r2SCAN+D3(BJ) run on RbNaMgO2 (space group C2/c), under biaxial strain of -1.5% in the (001) plane (remark: without LO-TO splitting) finished: highest zone-center phonon = 605 cm-1
PBEsol run on YPdAg4 (space group F-43m) (remark: without LO-TO splitting) finished: highest zone-center phonon = 283 cm-1